DFT results

Task: estimate the r2SCAN result for the Sc-Ta-Ni-Al compound ScTaNi4Al2 in P4/mmm.
Answer: Re(ε) at 633 nm 7.8 and optical dielectric constant (imaginary part, 633 nm) 12

Task: estimate the r2SCAN result for MgZrP (magnesium zirconium phosphide) in P4/nmm.
Answer: Re(ε) at 633 nm 14 and optical dielectric constant (imaginary part, 633 nm) 7.0

Task: estimate the r2SCAN result for Y2Ge2O7 in P-1.
Answer: number of electrons in occupied 2p states per O atom 5.0 and barycentre of the filled part of the O 2p band referenced to the valence band edge E_v -2.28 eV

Q: What does r2SCAN give for the La-Ir-Ga compound LaIr2Ga9 in P6/mmm?
A: The rigidity modulus is 28.9 GPa, the elastic modulus (E) is 78.9 GPa, the Poisson's ratio σ is 0.37, the mass density is 8.63 g cm⁻³, the bulk modulus B is 94.0 GPa and the universal anisotropy index A^U is 2.0.

Q: What does r2SCAN give for the La-Rh-Ga compound LaRhGa11 in C2/m?
A: The imaginary dielectric function ε_2 (interband only) at 3 eV is 18 and the imaginary dielectric function ε_2 (interband only) at 5 eV is 6.4.

Task: estimate the r2SCAN shifted to the HSE06 gap result for TlCuPS3 in P21/c.
Answer: n(0) 2.53, electronic contribution to the dielectric constant 6.38, n(589 nm) 2.70, long-wavelength Δn 0.122, double refraction for 589 nm light 0.144 and Abbe number V_d 11

Task: estimate the r2SCAN result for the Ta-Ni-Rh compound Ta2Ni3Rh3 in Pmmm.
Answer: mean interband ε″ (800–2500 nm) 32

Q: What does r2SCAN+rVV10 give for the Y-Bi compound Y2Bi in P4/nmm?
A: The unscreened Drude plasma energy is 2.89 eV, the minimum unscreened plasma energy over polarizations is 1.42 eV, the energy of the lowest plasmon mode is 13.54 eV, the fraction of incident sunlight absorbed by an opaque specimen is 56 %, the visible transmittance T_vis at a film thickness of 10 nm is 38 % and the width of the energy range where the principal components of Re ε differ in sign is 0.10 eV.